| Compound | Symmetry | Method | Result |
|---|---|---|---|
| Pd5GaBi | P4/mmm | r²SCAN | interband ε2 at 0.5 eV 24; interband ε2 at 0.75 eV 57; interband ε2 at 1 eV 63; interband ε2 at 1.25 eV 52; interband ε2 at 1.5 eV 40; interband ε2 at 2 eV 25 |
| ScMg2Ni | Cmcm | r²SCAN | interband ε2 at 0.5 eV 63; interband ε2 at 0.75 eV 48; interband ε2 at 1 eV 28; interband ε2 at 1.25 eV 27; interband ε2 at 1.5 eV 22; interband ε2 at 2 eV 18 |
| PtAu2Sn6 | P-31m | r²SCAN | interband ε2 at 0.5 eV 104; interband ε2 at 0.75 eV 76; interband ε2 at 1 eV 56; interband ε2 at 1.25 eV 42; interband ε2 at 1.5 eV 34; interband ε2 at 2 eV 27 |
| Ag2AuSn | I-4m2 | r²SCAN | interband ε2 at 0.5 eV 73; interband ε2 at 0.75 eV 73; interband ε2 at 1 eV 54; interband ε2 at 1.25 eV 33; interband ε2 at 1.5 eV 25; interband ε2 at 2 eV 19 |
| AgAu2GeSe4 | I222 | r2SCAN+rVV10 | interband ε2 at 3 eV 4.2; interband ε2 at 5 eV 11 |
| Sc2Rh6P | Fm-3m | r²SCAN | interband ε2 at 3 eV 18; interband ε2 at 5 eV 7.7 |
| PrFe2Ge2 | I4/mmm | r²SCAN | interband ε2 at 3 eV 11; interband ε2 at 5 eV 11 |
| Ca2Rh5GaB2 | P4/mbm | r²SCAN | interband ε2 at 3 eV 11; interband ε2 at 5 eV 7.1 |
| MnFe3Rh4 | P4/mmm | r²SCAN | interband ε2 at 3 eV 20; interband ε2 at 5 eV 7.2 |
| Sr2Pd12Cu5 | R-3m | r²SCAN | interband ε2 at 3 eV 13; interband ε2 at 5 eV 5.0 |
| EuYb2SbBr3 | P4/mmm | r2SCAN+rVV10 | interband ε2 at 0.5 eV 10; interband ε2 at 0.75 eV 6.2; interband ε2 at 1 eV 3.8; interband ε2 at 1.25 eV 2.6; interband ε2 at 1.5 eV 2.0; interband ε2 at 2 eV 2.4 |
| Y6Te5S | C2/m | r2SCAN+rVV10 | interband ε2 at 0.5 eV 28; interband ε2 at 0.75 eV 35; interband ε2 at 1 eV 35; interband ε2 at 1.25 eV 32; interband ε2 at 1.5 eV 17; interband ε2 at 2 eV 6.9 |
| Ba3Ir4Sn4 | I-43m | r²SCAN | interband ε2 at 0.5 eV 41; interband ε2 at 0.75 eV 18; interband ε2 at 1 eV 8.1; interband ε2 at 1.25 eV 19; interband ε2 at 1.5 eV 17; interband ε2 at 2 eV 17 |
| Sc8OSe4S3 | R-3m | r²SCAN | interband ε2 at 0.5 eV 76; interband ε2 at 0.75 eV 27; interband ε2 at 1 eV 20; interband ε2 at 1.25 eV 16; interband ε2 at 1.5 eV 15; interband ε2 at 2 eV 9.9 |
| Ta4Mn3Co | Pmmm | r²SCAN | interband ε2 at 0.5 eV 17; interband ε2 at 0.75 eV 15; interband ε2 at 1 eV 15; interband ε2 at 1.25 eV 21; interband ε2 at 1.5 eV 28; interband ε2 at 2 eV 32 |
| HfRh4Zn2Sn | P4/mmm | r²SCAN | interband ε2 at 3 eV 15; interband ε2 at 5 eV 9.5 |
| CaMg2Pd9 | P4/mmm | r²SCAN | interband ε2 at 0.5 eV 65; interband ε2 at 0.75 eV 43; interband ε2 at 1 eV 32; interband ε2 at 1.25 eV 25; interband ε2 at 1.5 eV 19; interband ε2 at 2 eV 16 |
| Nb4GeC2N | P-6m2 | r²SCAN | interband ε2 at 0.5 eV 72; interband ε2 at 0.75 eV 46; interband ε2 at 1 eV 44; interband ε2 at 1.25 eV 25; interband ε2 at 1.5 eV 19; interband ε2 at 2 eV 20 |
| TaNi4Ga | C2/m | r²SCAN | interband ε2 at 3 eV 22; interband ε2 at 5 eV 10 |
| AgZn7Ga4 | P-3m1 | r²SCAN | interband ε2 at 0.5 eV 157; interband ε2 at 0.75 eV 117; interband ε2 at 1 eV 65; interband ε2 at 1.25 eV 36; interband ε2 at 1.5 eV 34; interband ε2 at 2 eV 22 |
| CaAuZnSi2 | I-4m2 | r²SCAN | interband ε2 at 0.5 eV 14; interband ε2 at 0.75 eV 9.6; interband ε2 at 1 eV 11; interband ε2 at 1.25 eV 10; interband ε2 at 1.5 eV 17; interband ε2 at 2 eV 15 |
| Ca4Pt3Bi8 | P-4m2 | r2SCAN+rVV10 | interband ε2 at 0.5 eV 108; interband ε2 at 0.75 eV 69; interband ε2 at 1 eV 41; interband ε2 at 1.25 eV 27; interband ε2 at 1.5 eV 19; interband ε2 at 2 eV 8.0 |
| La5Pb3As | P63/mcm | r²SCAN | interband ε2 at 0.5 eV 25; interband ε2 at 0.75 eV 28; interband ε2 at 1 eV 28; interband ε2 at 1.25 eV 15; interband ε2 at 1.5 eV 14; interband ε2 at 2 eV 17 |
| SmRh6Ge4 | P-6m2 | r²SCAN | interband ε2 at 3 eV 15; interband ε2 at 5 eV 9.7 |